Calculated properties

ωB97M-V/C-PCM//B3LYP-D4 with no outer waters and a literature proton hydration energy gives the aqueous half-reaction [RuF4(H2O)2] + e⁻ ⇌ [RuF4(H2O)2]⁻ (remark: the same calculation in ωB97M-V/SMD missed its lab check) a standard reduction potential vs SHE of 1.06 V. PBEsol gives an isolated Pt adatom on Pd(111) (remark: the same calculation in r2SCAN+rVV10 missed its lab check on barriers) a hopping diffusion barrier in the easiest direction of 0.175 eV. r2SCAN+rVV10//rev-vdW-DF2 gives RhCl(PF₃) on the (111) surface of rhodium precovered with 4.0 iodine atoms per nm² (slab area 1.01 × 10⁻¹⁴ cm² per cell) (remark: the same calculation in rev-vdW-DF2 missed its lab check on clean surfaces; the slab's lower magnetic state isn't used) a formation energy (against Rh(s), HCl(g), HF(g), PH3(g) and H2(g)) of -3.30 eV and a change in adsorption energy from the clean surface (positive if weaker) of 0.56 eV. r2SCAN-D4//ωB97X-D3(BJ) gives the gas-phase dissociative electron attachment e⁻ + 4-CF3C6H4NH2 → C7H6F2N (SMILES Nc1ccc([C](F)F)cc1) + F⁻ (parent molecule: 4-(trifluoromethyl)aniline) (remark: not checked against measurements) a thermochemical threshold energy at 0 K of 1.62 eV. DD-r2SCAN gives the Ga self-interstitial in gallium nitride (energetically preferred configuration in each charge state) (remark: not checked against measurements) a transition level above valence band (+3/+2) of 2.15 eV, a pressure coefficient of the transition level's height above the valence band (+3/+2) of 18 meV/GPa and a pressure coefficient of the transition level's depth below the conduction band (+3/+2) of 19 meV/GPa. r2SCAN gives a Ga atom (bonded to 4 O; 3.36 Å from the defect) at an O vacancy (charge 0; the missing O was bonded to 2 In and 1 Ga; nearest metals In at 1.0 Å, In at 2.2 Å, Ga at 2.9 Å, Ga at 3.4 Å and Zn at 3.7 Å) in a-InGaZnO$_{4}$ model prepared by cooling at 270 K/ps (remark: not checked against measurements; a learned potential made the glass; the structure isn't a minimum in HSE06; with the core hole its sign may differ) an initial-state Ga 1s binding-energy shift (relative to its element's mean in the defect-free film) of 0.03 eV and an initial-state Ga 1s binding-energy shift (relative to the same atom without the defect) of -0.63 eV. ωB97M-V/SMD//B3LYP-D4 predicts that the aqueous cleavage of the Ge-H bond of GeH(GeH3)2-H (a cluster model of germanium) by HF with H3O⁺ (3 extra explicit H2O, [preassociated etchant] = 1 M, direct route, no adduct) (remark: this method missed its lab check; the change with temperature is unreliable; ωB97M-V's barriers for Ge and SiGe are far above those from measured etch rates) has a Gibbs energy barrier at 80 °C (largest rise from the reactants or any minimum reached first) of 141.5 kJ/mol and a log10 of the Eyring rate per bond in s⁻¹ (80 °C, 1 mol/L of preassociated etchant) of -8.1. binary-encounter-Bethe (BEB) theory on Hartree-Fock orbitals with an ωB97M-V threshold gives gaseous PCl2(OEt) (name: dichloro(ethoxy)phosphine) (remark: not checked against measurements) a total electron-impact ionization cross section at 12 eV of 0.290 Å², a total electron-impact ionization cross section at 15 eV of 1.52 Å², a total electron-impact ionization cross section at 20 eV of 4.84 Å², a total electron-impact ionization cross section at 30 eV of 9.88 Å², a total electron-impact ionization cross section at 50 eV of 14.2 Å² and a total electron-impact ionization cross section at 70 eV of 15.2 Å². B2GP-PLYP-D3(BJ)//ωB97X-D3(BJ) gives the formation of the PH$_{3}$⁺/SnF$_{4}$⁻ ion pair in electron collisions with free SnF$_{4}$(PH$_{3}$) molecules (remark: not checked against measurements) a thermochemical threshold energy at 0 K of 7.85 eV. ωB97X-D3(BJ) predicts that the gas-phase abstraction SiH3N(CH3)2 + CH3 → SiH2N(CH3)2 + CH4 has a reaction entropy at 298 K and 1 bar of -8.9 J/(mol K) and a zero-point contribution to the reaction enthalpy of 14.7 kJ/mol. r2SCAN on r2SCAN+rVV10 geometries predicts that a surface N atom (bonded to 3 Si, and to Hf of the adsorbate; 1.4 Å below the adsorbate-free surface's top heavy atom) beside reacted HfI4 (split into HfI3 (on N) and I (on Si)) on non-crystalline Si$_{3}$N$_{4}$ functionalized with NH$_{2}$ at 4.3 groups/nm² and NH at 4.3 groups/nm² (coverage 0.86 × 10¹⁴ cm⁻²) (remark: one small patch, and a learned potential made the glass; the surface is metastable, as it has a lower form; other products may be lower) has a Bader charge of N (ground state) of -2.25 e and a Bader charge of N (with the core hole, counting its charge) of -1.72 e. r2SCAN ΔSCF gives a pair made of an As vacancy and a Ga vacancy in CuAu-I ordered InGaAs$_{2}$ (P$\bar{4}$m2, #115) (In and Ga in alternate (001) planes (the real alloy is mostly random), charge -2, atom: As with 1 Ga at 2.42 Å and 2 In at 2.59 Å, 2.3 Å from the defect) (remark: such values missed their lab check; one k-point can split like atoms by about 0.3 eV) a core-level As 3d binding-energy shift (relative to the perfect crystal) of -1.08 eV, an initial-state part of the As 3d shift (relative to the perfect crystal) of -1.07 eV and a final-state (screening) part of the As 3d shift (relative to the perfect crystal) of -0.01 eV. r2SCAN-D4//ωB97X-D3(BJ) predicts that the gas-phase dissociation PtMe2(cod) → PtMe(cod) + CH3 (cod: 1,5-cyclooctadiene) (remark: not checked against measurements) has a bond dissociation energy at 0 K of 2.87 eV. transition-state theory on rev-vdW-DF2//r2SCAN+rVV10 predicts that the reaction SiH4 → SiH3* + H* on amorphous Al2O3 with 7.2 OH per nm² (1.11 nm² cell, gas at 10 Pa) (remark: this method missed its lab check on sticking probabilities; includes a surface proton's move; one patch of a glass that a learned potential made; the product can fall back, so it assumes a further step that takes 1 s; the slab has a lower form; with estimated vibrations) has a log10 of the net rate per site in s⁻¹, ignoring competing reactions (150 °C) of -17.9, a log10 of the net rate per site in s⁻¹, ignoring competing reactions (250 °C) of -17.2, a log10 of the net rate per site in s⁻¹, ignoring competing reactions (350 °C) of -16.6 and a log10 of the net rate per site in s⁻¹, ignoring competing reactions (450 °C) of -16.2. PBEsol predicts that the band of the bend of GeH bonded to Ge and two Si (2 modes per cell) at the reacting site after the step Si2H6(g) → Si2H5* + H* (at two bonded surface atoms (bare Ge and bare Ge)) on otherwise H-passivated (110) surface of Si (cell covering 1.3 square nanometres) (remark: not checked against measurements; the product may have lower forms) has an infrared intensity (per cell, field normal to the surface) of 0.8 km/mol. LAK on r2SCAN geometries gives a Zn atom (neighbours O at 1.92, 1.93 and 2.03 Å; nearest metal Zn at 2.59 Å; 1.8 Å from the defect) with the most spin in its sphere at an O vacancy (charge +1; the missing O was bonded to 2 In and 2 Zn; nearest metals Zn at 1.8 Å, Zn at 2.3 Å, In at 2.4 Å, In at 2.6 Å and Zn at 2.8 Å) in amorphous indium zinc oxide with an atomic In:Zn ratio of 1:3 (remark: a learned potential made the glass; it may ionize in a larger cell; this form is never the stable one in HSE06) a net s spin on the atom (in its PAW sphere) of 0.083 electrons, a net p spin on the atom (in its PAW sphere) of 0.067 electrons and a net d spin on the atom (in its PAW sphere) of -0.010 electrons. rev-vdW-DF2 gives the reaction SiOCH(CH2N(CH3)2)(CH3)* → dmap* + Si* on Si-terminated NiSi2(111) (dmap: 1-dimethylamino-2-propoxide) (remark: not checked against measurements) a reaction energy (each species adsorbed separately) of -0.59 eV. RPBE//r2SCAN+rVV10 predicts that the reaction Zr* + 4 F* + 3 SiCl4(g) → Zr vacancy + ZrFCl3(g) + 3 SiFCl3(g) at a top Zr atom (originally bonded to already come out onto the surface, 6.4 Å from its site, and has 6 F) on fluorine-terminated m-ZrO$_{2}$($\bar{1}$11) with a F surface density of 18.0 nm⁻² (on a reconstructed surface, cell area 1.33 nm²) (remark: r2SCAN+rVV10 missed its lab check on which materials etch; the surface has many rebuilt forms, and lower ones may exist; the surface is metastable, as it has a lower form) has an overall reaction energy per atom removed of 0.24 eV. detailed balance with unit sticking on rev-vdW-DF2 gives Co(CH2CHCH2)(CO)3 adsorbed on Co/Si-terminated CoSi2(110) (remark: this method missed its lab check on binding energies) a log10 of the desorption rate constant in s⁻¹ (200 °C) of 12.1, a log10 of the desorption rate constant in s⁻¹ (300 °C) of 12.9 and a log10 of the desorption rate constant in s⁻¹ (400 °C) of 13.4. r2SCAN predicts that H trapped at a vacancy of O in IrO2 (P42/mnm) (H next to 3 Ir and 1 O) has a vibrational energy ħω of H in the fixed host (lowest of three modes) of 81 meV, a vibrational energy ħω of H in the fixed host (middle of three modes) of 103 meV and a vibrational energy ħω of H in the fixed host (highest of three modes) of 156 meV. ωB97M-V/C-PCM//B3LYP-D4 gives the CH$_{3}$C(O)OOH + Ge(OH)$_{3}$(SiH$_{3}$) reaction yielding CH$_{3}$COOH + Ge(OH)$_{3}$(OSiH$_{3}$) in water (non-ionized species at 1 mol·L⁻¹ in pure water, solvent not modeled explicitly) (remark: checked against only a few measurements) a Gibbs energy of reaction at 25 °C of -449.2 kJ/mol. r2SCAN on HSE06 geometries predicts that Al on Hf's site next to interstitial H in monoclinic HfO2 (P21/c) (charge -1, spin 1/2, about C1 symmetry, nucleus: O with 4 Hf at 2.12 to 2.28 Å, 2.16 Å from the atom with the most spin) (remark: this charge is never the stable one; in a test radical the isotropic part was over 25% off the all-electron value) has an isotropic ¹⁷O hyperfine coupling a of -8.55 MHz and an axial ¹⁷O hyperfine coupling b (A∥ = a + 2b) of -6.51 MHz. LDA predicts that Mg/Si co-doped rocksalt GaN with 12.5% Mg and 12.5% Si on the cation sites (stress-free, Ga$_{36}$Mg$_{6}$Si$_{6}$N$_{48}$ SQS supercell, one configuration) (remark: the same calculation in r2SCAN+rVV10 missed its lab check) has an energy relative to the wurtzite phase of 673.6 meV per formula unit. LAK predicts that D022 VNi$_{3}$ (remark: not checked against measurements) has a ballistic conductance per area (across the (001) plane) of 0.629 ×10¹⁵ S/m², a ballistic conductance per area (across the (100) plane) of 0.560 ×10¹⁵ S/m², a ballistic conductance per area (across the (110) plane) of 0.596 ×10¹⁵ S/m², a ballistic conductance per area (across the (101) plane) of 0.581 ×10¹⁵ S/m², a ballistic conductance per area (across the (111) plane) of 0.607 ×10¹⁵ S/m² and a ballistic conductance per area (mean over all planes) of 0.605 ×10¹⁵ S/m².